Within r2SCAN+rVV10//rev-vdW-DF2, the surface reaction MoO2(HBr)(NH2)Br(ads) → MoO2(NH2)Br(ads) + HBr(ads) on Mo/N-terminated β-Mo2N(001) (remark: this method puts whole depositions too far uphill) is found to have a ΔEr (each adsorbed species calculated separately) of -0.22 eV.

The band of the symmetric N-H stretch of hydrogen-bonded NH2 bonded to Si (one mode per cell) at the reacting site after the step N-H* + HfCp(NMe2)3 → N-Hf(C5H5)(NMe2)2* + HNMe2 on β-phase Si3N4 (0001) surface with areal densities of 6.0 NH2/nm² and 6.0 NH/nm² (in-plane cell area of 1.5 nm²) was studied in DFT (PBEsol) (remark: the product may have lower forms), where its mean bond length ⟨r⟩ of the stretching bonds equals 1.029 Å.

Within r2SCAN+rVV10 on rescaled rev-vdW-DF2 geometries, outward diffusion of N at the Mo(110) surface (the most weakly bound atom of an adsorbed layer of 10.7 N atoms/nm² (6 per cell), with the others left on the surface, from its most stable site 2.15 to 4.3 Å deep to that up to 2.15 Å deep) (remark: not checked against measurements; a whole plane shifted sideways, so it may depend on the slab's size) is found to have an overall ΔE‡ (no ZPE correction) of 1.08 eV.

Within r2SCAN+rVV10, NH3 on the clean rutile SnO2(110) surface (not dissociated, surface concentration 0.78E14 cm-2) is found to have a deformation energy of the substrate of 0.24 eV, an adsorbate strain energy (distortion/interaction analysis) of 0.03 eV, a ΔE_int of the deformed adsorbate and slab of -2.25 eV, an E_ads,nl (nonlocal dispersion part of the adsorption energy) of -0.17 eV, a ΔZPE of adsorption of 0.13 eV and a highest harmonic vibrational frequency of the adsorbate of 3569 cm^-1.

Y on Hf's site near the interface of monoclinic HfO2(001) on amorphous SiO2 (site 0.9 Å inside monoclinic HfO2, counted from interface 2, coordinated to 7 O) was studied in HISS (remark: one site in one model; the same calculation in HSE06 missed its lab check), where its Hubbard U of the defect level, U_eff, with q = 0 as the middle charge state equals -0.04 eV.

Within r2SCAN+rVV10//rev-vdW-DF2, AlI* dissociation to Al* and I* on Al-terminated Al3Ti(110) (remark: the same calculation in rev-vdW-DF2 missed its lab check) is found to have an Ea from the adsorbed reactant of 0.62 eV and an energy of the activated complex relative to the reactant in the gas phase of -2.01 eV.

rutile TiO2 with 1 Ti replaced by Sr and 1 oxygen vacancy in a supercell of 16 formula units (most stable configuration found, cell and ions fully relaxed, Cm symmetry, ideal rutile axes (a ≤ b)) was studied in r2SCAN+rVV10 (remark: not checked against measurements; the rutile cell is partly reconstructed; the rutile cell can't hold a distortion that may lower it), where its unit-cell edge length a equals 4.632 Å, its cell parameter along the b axis equals 4.632 Å, its lattice parameter c equals 2.967 Å, its cell volume divided by the number of formula units equals 31.82 Å3 and its greatest deviation of any interaxial angle from 90° equals 1.2 degrees.

Within HSE06-D3(BJ)//r2SCAN+rVV10, the reaction SiH3* → SiH2* + H* (decomposition of an adsorbed fragment; the group's H moves to a surface Si atom that is three or more bonds from its site, and its Si atom bonds to a surface Si atom that is bonded to its site) at the two atoms of one dimer (Si-SiH3 and Si-H) on otherwise clean Si(001)-2×1, with one C atom in the nearest like top site that isn't bonded to the site (2.36 nm² cell) (remark: not checked against measurements; a bare dimer is flat rather than buckled in some state; its electronic state is in doubt; other bonds change too; the product isn't quite the equation's) is found to have a ΔE_rxn of 0.92 eV.

the Ge–Si oxidation reaction between HO2⁻ and the GeH(GeH3)2–SiH3 molecular cluster model of SiGe in aqueous solution (3 additional explicit water molecules, 1 M etchant, stepwise oxidation) was studied in ωB97M-V/C-PCM//B3LYP-D4 (remark: this method missed its lab check; ωB97M-V's barriers for Ge and SiGe are far above those from measured etch rates), where its free energy of activation ΔG_act (25 °C, max. rise from reactants or any prior minimum) equals 36.7 kJ/mol and its log10 of the per-bond transition state theory rate in s⁻¹ at 25 °C in 1 M etchant equals 6.4.

Within PW6B95-D3(BJ)//ωB97X-D3(BJ), vapor-phase CH3OH addition to MoOF4 producing Mo(CH3O)(OH)F4 (remark: not checked against measurements) is found to have a reaction enthalpy ΔHr (298 K) of -2.9 kJ/mol.

Within transition-state theory on r2SCAN+rVV10 (no better than guessing on published processes), the initial uptake of MoCl5 after the inhibitor 3-hexyne (100 Pa; a full layer wherever it stays) on bare Co(0001) vs. a-SiO2 (4.1 OH/nm²) (p_precursor = 10 Pa) (remark: this method missed its lab check on sticking probabilities; first steps on ideal surfaces, not a film's selectivity; one patch of a glass that a learned potential made; the limits are for a further step that takes 1 s or no time; the slab has a lower form; this approach missed its lab check on selectivity; uptake on Co(0001) is rough; uptake on SiO2 may be too low) is found to have a lower bound on the orders of magnitude by which uptake is faster on Co(0001) than on SiO2 at 400 °C of -2.4, a lower bound on the orders of magnitude by which uptake is faster on Co(0001) than on SiO2 at 550 °C of -4.5, an orders of magnitude by which uptake on Co(0001) is faster than on SiO2 at 400 °C, upper limit of 1.8 and an orders of magnitude by which uptake on Co(0001) is faster than on SiO2 at 550 °C, upper limit of 2.2.

The etch step *Pt + *O → PtO(g) (the Pt is an adatom, and takes O from the terrace) on Pt(111) with 0.9×10¹⁴ cm⁻² O adsorbed on the terrace (surface area of 1.07 nm² per cell) was studied in rev-vdW-DF2//r2SCAN+rVV10 (remark: not checked against measurements; its electronic state is in doubt; the product is barely a minimum), where its ΔE_rxn before desorption of the products equals 0.45 eV.

Within PBE0-D3(BJ)//ωB97X-D3(BJ), the gas-phase dissociative ionization e⁻ + Rh(CO)(CNMe) → Rh(CNMe) + CO⁺ + 2 e⁻ (CNMe: methyl isocyanide) (remark: not checked against measurements) is found to have a thermochemical threshold at 0 K of 15.90 eV.

Within DLPNO-CCSD(T)/CBS//B3LYP-D4 plus ωB97M-V/SMD solvation, the Si–H bond-breaking step for Si(OSiH3)3-H + HF in aqueous solution (Si native oxide cluster model) (with 3 extra explicit water molecules and 1 M etchant, via an associative route) (remark: this method missed its lab check) is found to have a G(reactant complex) − G(separated reactants) at 25 °C of 37.9 kJ/mol, a Gibbs energy of activation for TS1 measured from the separated reactants (Si-F formation and H transfer, 25 °C) of 75.1 kJ/mol, a ΔG(separated reactants → intermediate adduct) at 25 °C of 65.6 kJ/mol, a Gibbs free energy of TS2 (Si–H cleavage and 2 H transfers) relative to the separated reactants at 25 °C of 95.3 kJ/mol and a G_rel of the product complex (25 °C, reference: infinitely separated reactants) of -71.5 kJ/mol.

Within scalar-relativistic LDA, an isolated pair of neutral Mo and Cs atoms (lowest electronic state found, head-on collision, by centre-of-mass energy) (remark: not checked against measurements) is found to have an apsis of the collision at 1000 eV of 0.712 Å and an apsis of the collision at 3000 eV of 0.512 Å.

Within RPBE, the carbon interstitial (C_{i}) in RuSi in Pm-3m (remark: not checked against measurements) is found to have a defect formation energy relative to the lowest-energy C site at the Ru-rich limit where a native defect becomes spontaneous of 0.64 eV, a defect formation energy relative to the lowest-energy C site at the Si-rich limit where a native defect becomes spontaneous of 0.81 eV and a ΔEf relative to the most stable C site (midpoint chemical potentials) of 0.19 eV.